Calculated properties

When Se substituting for Te in rhombohedral La2PTe (R-3m, #166) (1 of 7 replaced) is calculated with HSE06, the density of states within about 0.4 eV of the Fermi level is 0.341 states/eV per atom.
When orthorhombic intermetallic Pt13Ag3 (Amm2, #38) is calculated with r2SCAN, the density of states within about 0.4 eV of the Fermi level is 1.145 states/eV per atom.